Computed values

compound, symmetry, system, method, result
CaMgFeTe3, Pm, -, DFT (r2SCAN), maximum magnetic moment on an individual atom 3.30 Bohr magnetons; magnetisation μ_0M 0.00 T; min(E_non-FM) − E_FM -46 meV per magnetic atom
MgMo2N4, "R-3m, no. 166", -, DFT (r2SCAN), mass density 6.76 g/cm^3; decomposition energy ΔE_d (compound minus competing phases) 11 meV per atom; E_coh 5.38 eV/atom
CaFe2(CO3)4, "P-1, no. 2", -, DFT (r2SCAN), maximum magnetic moment on an individual atom 3.94 Bohr magnetons; magnetisation μ_0M 0.00 T; min(E_non-FM) − E_FM -22 meV per magnetic atom
Sc3AsSe6, C2/m, -, r²SCAN+rVV10, formation enthalpy -1.44 eV/atom
Ni3RhSi4, Pm, -, DFT (r2SCAN), volume per atom 12.4 A^3/atom
Ca5Zr3Ge7TeO28, "P2/m, no. 10", -, DFT (r2SCAN), ε_∞ (r2SCAN) 4.14
Zr3MoN5, "C2/m, no. 12", -, DFT (r2SCAN), volume per atom 12.0 A^3/atom
LiScAuAl, "F-43m, no. 216", -, DFT (r2SCAN), formation enthalpy -0.70 eV/atom
Ag2TaNbTe5, "P-1, no. 2", -, r²SCAN+rVV10, volume per atom 25.8 A^3/atom
TcN, "Pm-3m, no. 221", (221) surface, DFT (r2SCAN), specific surface energy 2.07 J/m^2
CaZrSe3, "P21/m, no. 11", -, DFT (r2SCAN), magnetic moment 0.00 μB per atom
AgSbSe2, R-3m, -, r²SCAN+rVV10, compression modulus 69 GPa